First-principles data

| Formula | Space group | Case | Functional | Surface energy per unit area [J/m2] |
|---|---|---|---|---|
| (102)-oriented triclinic La2W19O57 surface | P-1, triclinic | - | r²SCAN | 1.08 |
| NaCdBi | Pnma | (101) surface | r2SCAN+rVV10 | 0.45 |
| Hf14ZrNbO32 | P1 | (010) surface | r²SCAN | 1.60 |
| (310)-oriented monoclinic ordered HgSe0.25S0.75 surface | C2, monoclinic | - | r²SCAN | 0.18 |